Computed values

Ga2AlB2Sb5 (space group Cm)
functional: DFT (PBEsol)
G_H: 41.73 GPa
VRH-averaged elastic modulus E: 103.2 GPa
ν (Hill average): 0.237
theoretical Vickers hardness (H_v, empirical model): 6.301 GPa
speed of sound (longitudinal, polycrystalline): 4.674 km s⁻¹
transverse acoustic velocity v_T in polycrystalline form: 2.745 km s⁻¹